Crystal; System; Functional; Remark; Shortest Cu-N distance from the solute [Å]; Shortest Cu-Rh distance from the solute [Å]; net atomic charge of the Cu solute (Bader) [e]; Site volume of the Cu solute from Voronoi tessellation [Å³]
Cu at the coincidence interface of Rh(111) with N-terminated WC-type TaN(0001); most stable site, one solute atom per 1.00 nm², matched at 16:13 surface cells, rotated by 13.9°, TaN strained by 1.5% and 1.5%; r²SCAN; an idealized interface, with no sites tried inside the TaN; 2.25; 2.57; 0.40; 13.0